Computed values

formula & system & method & remark & energy change on moving Lu from the film's middle to the site, negative if favorable [eV per Lu] \\
\hline
a free-standing (0001) film of 6 cation layers cut from hexagonal (P-3m1) La2O3 & indexed on a 3.9 × 3.9 × 6.1 Å cell, 2×2 cell, bare, doped with 1 Lu for La per 53 Å² cell, dopants in the outermost cation layer & LDA on r²SCAN+rVV10 geometries & the same calculation in r2SCAN+rVV10 missed its lab check & 0.406 \\
isolated slab with 6 metal-atom layers built from bulk P42/nmc ZrO$_{2}$ in the (101) orientation & 3.6 × 3.6 × 5.2 Å cell setting, bare surfaces, 2 Zr replaced by Lu in the topmost cation layer and 1 O removed from the slab per 45 Å² cell & r²SCAN on r²SCAN+rVV10 geometries & the same calculation in r2SCAN+rVV10 missed its lab check; the doped film is only metastable with the dopants in the middle & -0.394 \\